- IrMg5Pd4 (space group No. 123), 193Ir nuclear gamma resonance (NGR) spectrum: r²SCAN quadrupole splitting (QS) at the Ir site 1.13 mm/s, electric field gradient V_zz at Ir 7.32 ×10²¹ V/m², Ir-site field-gradient asymmetry parameter 0.00
- CaCrIrO6 (space group No. 163), 193Ir nuclear gamma resonance (NGR) spectrum: r²SCAN quadrupole splitting (QS) at the Ir site 1.43 mm/s, electric field gradient V_zz at Ir 8.36 ×10²¹ V/m², Ir-site field-gradient asymmetry parameter 0.85